Crystal, System, Theory, Bader charge of La (mean over 3 atoms 3.9 Å from the defect's centre) [e], Bader charge of La (mean over 2 atoms 4.0 Å from the defect's centre) [e], Bader charge of O (one atom 4.5 Å from the defect's centre) [e], Bader charge of La (mean over 2 atoms 5.6 Å from the defect's centre) [e]
hexagonal La2O3, "defect pair of Si at the La position and a missing O atom, charge +1, on the O site with 4 La at 2.37 to 2.45 Å", r2SCAN, 2.10, 2.11, -1.40, 2.09